First-principles data

| Formula | Space group | Case | Functional | Remark | Energy of substitution [eV] |
|---|---|---|---|---|---|
| rhombohedral Sc$_4$Ni$_2$ZnGa | R$\bar{3}$m, #166 | Ni-site Pt, 1 out of 8 | r2SCAN+rVV10 | - | -1.83 |
| BaP3 | P21/c | Sr substituting for Ba, 1 in 8 | optB88-vdW | doubtful: it includes the strain energy of another functional's geometry | 0.32 |